Computed values

1. Tl2Cd3Te4 (P-3m1), element: Tl: PBEsol, harmonic PBEsol rms displacement of Tl along one axis at 298 K 0.187 Å